According to SevenNet-l3i5 (machine-learned potential), high quartz (SiO2) has a total energy with respect to the C2/c structure of 2.14 meV per atom.